Formula; Space group; Theory; Remark; net magnetic moment μ [Bohr magnetons per atom]
rhombohedral ScZrNbAl3; R3m; DFT (r2SCAN); -; 0.00
orthorhombic Y2UN3; Immm; DFT (r2SCAN); -; 0.00
tetragonal CaPd5Te2; I4/mmm; DFT (PBEsol); -; 0.00
monoclinic Cs2SnTe4; C2/m; r2SCAN+rVV10; -; 0.00
monoclinic TmMg2SbN4; P2/c; r2SCAN+rVV10; 4f moments left out; 0.00
monoclinic Sc3TaC3; P21/m; r2SCAN+rVV10; -; 0.00
CrV3MoO12; C2; r2SCAN+U; the magnetic order is undecided; 0.18
MnFeSnSb2(PO4)6; P1; r2SCAN+U; the magnetic order is undecided; 0.03